Calculated properties

gas-phase abstraction Rh(cod)Cp + H → Rh(cyclo[CH2CH2CHCHCH2CHCHCH])Cp + H2, cod: 1,5-cyclooctadiene; PBE0-D3(BJ)//ωB97X-D3(BJ) (remark: the same calculation in ωB97M-V missed its lab check on transition metals' reaction enthalpies); reaction enthalpy at 298 K: -57.6 kJ/mol
vapor-phase SiH₂ insertion into a bond of VOCl₃ producing VO(SiH₂Cl)Cl₂; CCSD(T)//ωB97X-D3(BJ) (remark: the same calculation in ωB97M-V missed its lab check on transition metals' reaction enthalpies; a species has a lower, rearranged form); reaction enthalpy at 298 K: -217.1 kJ/mol
gas-phase reaction Mo(EtCp)2H2 + NH3 → Mo(EtCp)H2(NH2) + EtCpH; r2SCAN-D4//PBE0-D3(BJ) (remark: not checked against measurements); reaction enthalpy at 298 K: 204.5 kJ/mol
gas-phase reaction CH3CH(CH3)CHC(CH3)CH3 → CH3C(CH3)CHC(CH3)CH3 + H; rev-vdW-DF2//PBE0-D3(BJ) (remark: not checked against measurements); reaction enthalpy at 298 K: 340.9 kJ/mol
gas-phase reaction Si(CH3)3(OCH3) + HOSiH2OSiH2OH → Si(CH3)3(OSiH2OSiH2OH) + CH3OH, second reactant: a molecular model of a pair of neighbouring silanols; surface modeled: silica; PBE0-D3(BJ)//ωB97X-D3(BJ) (remark: not checked against measurements); reaction enthalpy at 298 K: -23.9 kJ/mol
the gas-phase reaction AsCl3 + H2O → AsCl2(OH) + HCl; ωB97M(2)//PBE0-D3(BJ) (remark: not checked against measurements); reaction enthalpy at 298 K: 10.6 kJ/mol
gas-phase reaction Al(N(CH3)2)F2 → Al(CH3N)F2 + CH3; r2SCAN+rVV10//PBE0-D3(BJ) (remark: not checked against measurements); reaction enthalpy at 298 K: 339.4 kJ/mol
the gas-phase reaction SeI2 + H2O → SeI(OH) + HI; ωB97M-V//PBE0-D3(BJ) (remark: not checked against measurements); reaction enthalpy at 298 K: 93.0 kJ/mol; Gibbs energy of reaction at 298 K and 1 bar: 92 kJ/mol; Gibbs energy of reaction at 500 K and 1 bar: 90 kJ/mol; Gibbs energy of reaction at 700 K and 1 bar: 88 kJ/mol
MoOF₄ + AlI₃ → MoOF₃I + AlFI₂ (gas-phase ligand exchange); r2SCAN-D4//ωB97X-D3(BJ) (remark: not checked against measurements); reaction enthalpy at 298 K: -9.8 kJ/mol
Rh(CH₂CHCH₂)₃ + SiCl₄ → Rh(CH₂CHCH₂)₂Cl + SiCl₃CH₂CHCH₂ (gas-phase ligand exchange); ωB97M-V//ωB97X-D3(BJ) (remark: not checked against measurements); reaction enthalpy at 298 K: 26.7 kJ/mol; Gibbs energy of reaction at 100 °C and 1 bar: 7.0 kJ/mol; Gibbs energy of reaction at 200 °C and 1 bar: 2.9 kJ/mol; Gibbs energy of reaction at 300 °C and 1 bar: -1.0 kJ/mol; Gibbs energy of reaction at 400 °C and 1 bar: -4.6 kJ/mol
gas-phase reaction Mo(O)HBr3 → MoOBr2 + HBr; CCSD(T)//PBE0-D3(BJ) (remark: not checked against measurements); reaction enthalpy at 298 K: 67.1 kJ/mol
PtCl₂(CO)₂ + Zn(C₂H₅)₂ → Pt(C₂H₅)Cl(CO)₂ + Zn(C₂H₅)Cl (gas-phase ligand exchange); CCSD(T)//ωB97X-D3(BJ) (remark: not checked against measurements); reaction enthalpy at 298 K: -114.1 kJ/mol
gas-phase reaction CH3CHCHN(CH3)CH3 → HN(CH3)2 + CH3CCH; PBE0-D3(BJ) (remark: not checked against measurements); reaction enthalpy at 298 K: 165.4 kJ/mol; reaction entropy at 298 K and 1 bar: 162 J/(mol K)
gas-phase reaction Ge(NEtMe)4 + NH3 → Ge(NH2)(NEtMe)3 + HNEtMe; ωB97M-V//PBE0-D3(BJ) (remark: not checked against measurements); reaction enthalpy at 298 K: 10.9 kJ/mol; Gibbs energy of reaction at 298 K and 1 bar: -6 kJ/mol; Gibbs energy of reaction at 500 K and 1 bar: -19 kJ/mol; Gibbs energy of reaction at 700 K and 1 bar: -31 kJ/mol
the gas-phase reaction IrF5 + NH3 → IrF4(NH2) + HF; ωB97M(2)//PBE0-D3(BJ) (remark: not checked against measurements; a ground state's spin is unsure); reaction enthalpy at 298 K: -147.5 kJ/mol
gas-phase reaction AlH2Br → AlBr + H2; r2SCAN-D4//PBE0-D3(BJ) (remark: not checked against measurements); reaction enthalpy at 298 K: 79.3 kJ/mol